DFT results

Task: estimate the r²SCAN result for orthorhombic IrPt (Pmmn, No. 59) (remark: without LO-TO splitting).
Answer: highest zone-center phonon frequency 195 cm-1

Q: What does GGA-PBEsol give for trigonal CrRh9Ta2 (P-3m1, No. 164)?
A: The elastic constant C13 is 145.6 GPa, the elastic constant C33 is 552.5 GPa, the elastic constant C44 is 150.1 GPa, the largest spin moment on one atom is 1.652 μB, the Poisson's ratio (Hill average) is 0.252 and the longitudinal speed of sound in a polycrystal is 6.158 km/s.